According to B2GP-PLYP-D3(BJ)//ωB97X-D3(BJ), the gas-phase dissociative ionization e⁻ + GaH2(OiPr) → GaH2 + OiPr⁺ (rearranged) + 2 e⁻ (remark: not checked against measurements) has a thermodynamic energy threshold E_thr at 0 K of 9.77 eV.